Computed values

Hf6N9Sc8 in R3m, #160
functional: r2SCAN
B0: 168 GPa

AlFeV10 in P-3m1, #164
functional: r2SCAN
B0: 138 GPa